ordered Mg₀.₅Zn₀.₅S₀.₅Se₀.₅ [P3m1, trigonal], (112̄0) facet, 10.0 Å thick by r²SCAN => electron affinity 3.2 eV
TiAsCl, freestanding sheet by RPBE (remark: doubtful) => electron affinity 4.2 eV
3R-MoS2 [R3m], sheet, 3 layers by r²SCAN (remark: doubtful) => electron affinity 4.4 eV; vs observed: MoS2 (P63/mmc): electron affinity 4 eV
InAl2Sb3 [P3m1], (11-20) surface, 4.4 Å film by GGA-PBE => electron affinity 3.7 eV
WSSe [R3m, rhombohedral], freestanding sheet, 4-layer stack by DFT-LDA (remark: doubtful) => electron affinity 5.7 eV
ordered In₀.₅Al₀.₅GaS₃ [Cm, monoclinic], (010) facet, 3.7 Å thick by PW91 => electron affinity 3.9 eV
zinc-blende GaP, (110) facet, 11.7 Å thick by PBE0@PBE => electron affinity 3.6 eV; vs observed: electron affinity 3.45 eV (single crystal, (110) face, cleaved surface, approximate preliminary value, photoemission)
3R-WS₂ [R3m, rhombohedral], freestanding sheet, 5-layer stack by vdW-DF-cx (remark: doubtful) => electron affinity 4.0 eV
Sn₂MgO₅ [Cmcm, orthorhombic], (001) facet, 5.1 Å thick by GGA-PBEsol => electron affinity 5.7 eV
W3MoS8 [Cm], sheet, 1 layer by HSE => electron affinity 3.7 eV
Be₂MgAs₂ [P3̄m1, trigonal], (112̄0) facet, 3.8 Å thick by DFT-LDA => electron affinity 3.8 eV
GeSnO4 [Cmmm], (010) surface, 10.0 Å film by vdW-DF => electron affinity 6.2 eV
SiSSe [P3m1], sheet, 3 layers by r2SCAN+D3(BJ) (remark: doubtful) => electron affinity 5.7 eV
InI [Cmcm, orthorhombic], (010) facet, 18.6 Å thick by GGA-PBEsol => electron affinity 3.4 eV
AlSb [F4̄3m, cubic], (110) facet, 13.2 Å thick by MS2 => electron affinity 4.2 eV; vs observed: electron affinity 3.6 eV (single crystal, (110) face, 300 K)
Zn2STe [R3m], (11-20) surface, 6.1 Å film by revTPSS => electron affinity 3.7 eV